YSb (100)/TaC (100) stack / r2SCAN+rVV10 / W_sep 1.20 J m-2 / shortest distance across the interface 2.65 Å / contact potential difference 0.477 eV
P-6m2 GaSe(0001) on Fm-3m CeO2(111) / r2SCAN+rVV10 / W_sep 0.457 J m-2 / shortest distance across the interface 3.36 Å / interface dipole -0.445 eV
film of SiC (110) (F4̄3m) on SrTiO₃ (110) / r2SCAN+rVV10 with HSE06 band edges / VBO (SiC relative to SrTiO₃) 2.31 eV / CBO (SiC relative to SrTiO₃) 1.20 eV
PtCoO₂ (011̄2)/Ta₄AlC₃ (0001) stack / r2SCAN+rVV10 / W_sep 4.19 J m-2 / shortest distance across the interface 2.03 Å / contact potential difference 0.153 eV
film of ThO₂ (111) on Al₄C₃ (0001) / r2SCAN+rVV10 with HSE06 band edges / VBO (ThO₂ relative to Al₄C₃) -2.99 eV / CBO (ThO₂ relative to Al₄C₃) 0.900 eV
Mg3Hf on amorphous HfO2 / r2SCAN meta-GGA (remark: a learned potential made the glass; this method failed a lab check: effective work function on HfO₂) / effective workfunction Φ_eff 3.31 eV
AlAs (110) covered by Pt / r2SCAN meta-GGA / interfacial energy -1.78 J m-2
P4/mbm V3B2(100) on Cm AlGa3N4(010) [wurtzite (11-20)] / r2SCAN+rVV10 with HSE06 band edges (remark: this method failed a lab check: a barrier's change between two metals on one substrate) / Schottky barrier Φn 1.01 eV / Schottky barrier Φp 2.72 eV
monolayer ZrSeS stacked on monolayer HfS₂ / HSE06 with r2SCAN's spin-orbit shift / calculated Eg(HfS₂) 2.01 eV / calculated Eg(ZrSeS) 1.38 eV
Ta (111)/BaNiF₆ (112̄0) stack / r2SCAN+rVV10 (remark: this method failed a lab check: work of separation) / W_sep 4.40 J m-2
Zn₂SnO₄ (010) [spinel (110)]/MgO (100) stack / r2SCAN+rVV10 / W_sep 1.37 J m-2 / shortest distance across the interface 2.03 Å / interface dipole 1.43 eV
AgAlSe₂ (110)/Si (111) stack / r2SCAN+rVV10 / shortest distance across the interface 2.33 Å
Pt (110)/SrNb₂O₆ (010) Schottky contact, lattice match 2 / r2SCAN+rVV10 with HSE06 band edges (remark: this method failed a lab check: a barrier's change between two metals on one substrate) / Schottky barrier Φn 1.31 eV / Schottky barrier Φp 3.20 eV
Fm-3m Fe3Al(100) on I41/a BaWO4(001) / r2SCAN+rVV10 (remark: this method failed a lab check: work of separation) / W_sep 0.919 J m-2
film of InSb (110) on BaAgSb (101̄2) / r2SCAN+rVV10 with HSE06 band edges / VBO (InSb relative to BaAgSb) -0.226 eV / CBO (InSb relative to BaAgSb) -0.492 eV
Ir₂Si (010)/ferroelectric orthorhombic ZrO₂ (110) Schottky contact / r2SCAN+rVV10 with HSE06 band edges (remark: this method failed a lab check: a barrier's change between two metals on one substrate) / Schottky barrier Φn 1.93 eV / Schottky barrier Φp 3.57 eV
Fm-3m BaO(100) on I4/mmm K2HgO2(001) / r2SCAN+rVV10 with HSE06 band edges / VBO (BaO relative to K₂HgO₂) 1.32 eV / CBO (BaO relative to K₂HgO₂) 1.26 eV
film of BiOCl (001) on TiO₂ (112) (I4₁/amd) / r2SCAN+rVV10 with HSE06 band edges / VBO (BiOCl relative to TiO₂) 0.255 eV / CBO (BiOCl relative to TiO₂) 0.0253 eV
Er2MgSi2 in P4/mbm, (201) surface / r2SCAN meta-GGA / electron work function 3.78 eV
Li₂CeP₂ (0001)/InP (111)A stack, lattice match 2 / r2SCAN+rVV10 / W_sep 0.975 J m-2 / shortest distance across the interface 2.43 Å / interface dipole -1.43 eV
Bi₂GeTe₄ (0001)/cubic C (111) stack / r2SCAN+rVV10 / shortest distance across the interface 2.50 Å
film of YOF (0001) on RbLuS₂ (0001) / r2SCAN+rVV10 with HSE06 band edges / VBO (YOF relative to RbLuS₂) -5.13 eV / CBO (YOF relative to RbLuS₂) -1.70 eV
film of AlGa₃N₄ (010) [wurtzite (11-20)] on YOF (0001) / r2SCAN+rVV10 with HSE06 band edges / VBO (AlGa₃N₄ relative to YOF) 2.01 eV / CBO (AlGa₃N₄ relative to YOF) -0.914 eV
film of Zn₂SiO₄ (112̄0) on RbH (110) / r2SCAN+rVV10 with HSE06 band edges / VBO (Zn₂SiO₄ relative to RbH) -2.77 eV / CBO (Zn₂SiO₄ relative to RbH) -1.82 eV